(101) surface of α-cristobalite SiO2 with 4.9 Q³ silanols/nm², band of the Si-O stretch of OH bonded to Hf and Si (one mode per cell) at the reacting site after the step O-HfCl3* + MeOH → O-HfCl2(OMe)* + HCl (earlier: HfCl4 binds at O-H and loses Cl as HCl), simulation cell of 1.6 nm² by r²SCAN+rVV10 (remark: not checked against measurements; the product may have lower forms) -> I_IR per cell (E ⊥ surface) 59 km/mol
unpassivated Si(100) reconstructed into asymmetric dimers with p(2×2) periodicity, band of the C-C stretch of CH3 bonded to C (mixed with the N-C stretch of CH2 bonded to C and N; N-C stretch of CH3 bonded to N; the 2nd highest in wavenumber of 3 such; one mode per cell) at the reacting site after the step Hf(NEtMe)4 → Hf(NEtMe)3* + NEtMe*, simulation cell of 1.2 nm² by DFT-PBEsol (remark: not checked against measurements; the product may have lower forms; rough, from few k-points) -> per-cell infrared absorption intensity summed over x and y in the surface plane 26 km/mol